Within transition-state theory on optB88-vdW//r2SCAN+rVV10, tetrakis(dimethylamido)hafnium adsorbed on native oxide of tungsten, modeled as amorphous WO3 with 4.1 OH per nm² (1.46 nm² cell) (remark: not checked against measurements; one patch of a glass that a learned potential made) is found to have an Arrhenius desorption activation energy of the intact molecule at 250 °C of 1.88 eV, a log10 of the molecular desorption rate constant in s⁻¹ at 150 °C of -0.8, a log10 of the molecular desorption rate constant in s⁻¹ at 250 °C of 3.5, a log10 of the molecular desorption rate constant in s⁻¹ at 350 °C of 6.4 and a log10 of the molecular desorption rate constant in s⁻¹ at 450 °C of 8.5.
Within transition-state theory on r2SCAN+rVV10, MoO2Cl2 adsorbed on a full inhibitor layer of phenol (bound by phenol → C6H5O* + H*; 1.7 per nm²), less one molecule per cell, on a-Si3N4 with 4.3 NH2/nm² and 4.3 NH/nm² (1.16 nm² cell) (remark: not checked against measurements; one patch of a glass that a learned potential made; the slab has a lower form; with estimated vibrations) is found to have an Arrhenius desorption activation energy of the intact molecule at 400 °C of 1.39 eV, a log10 of the pre-exponential factor for molecular desorption in s⁻¹ at 400 °C of 18.6, a log10 of the molecular desorption rate constant in s⁻¹ at 250 °C of 5.2, a log10 of the molecular desorption rate constant in s⁻¹ at 400 °C of 8.2 and a log10 of the molecular desorption rate constant in s⁻¹ at 550 °C of 10.1.
Within transition-state theory on optB88-vdW//r2SCAN+rVV10, dichlorobis(cyclopentadienyl)hafnium adsorbed on a full inhibitor layer of butanethiol (bound by BuSH → C4H9S* + ½ H2; 5.7 per nm²), less one molecule per cell, on clean ruthenium (0001) surface (1.57 nm² cell) (remark: not checked against measurements; with estimated vibrations) is found to have an Arrhenius desorption activation energy of the intact molecule at 250 °C of 0.70 eV, a log10 of the molecular desorption rate constant in s⁻¹ at 150 °C of 9.2, a log10 of the molecular desorption rate constant in s⁻¹ at 250 °C of 10.9 and a log10 of the molecular desorption rate constant in s⁻¹ at 350 °C of 11.9.
Within transition-state theory on optB88-vdW//r2SCAN+rVV10, RuO4 adsorbed on a full inhibitor layer of butylphosphonic acid (bound by BuPO3H2 + OH* → PC4H10O3* + H2O; 0.7 per nm²) on methylated amorphous SiO2 with 2.8 Si-CH3/nm² and 1.4 OH/nm² (model of SiOCH) (1.45 nm² cell) (remark: not checked against measurements; one patch of a glass that a learned potential made; the slab may have a lower form; with estimated vibrations) is found to have an Arrhenius desorption activation energy of the intact molecule at 250 °C of 0.37 eV, a log10 of the molecular desorption rate constant in s⁻¹ at 150 °C of 11.0, a log10 of the molecular desorption rate constant in s⁻¹ at 250 °C of 11.8 and a log10 of the molecular desorption rate constant in s⁻¹ at 350 °C of 12.4.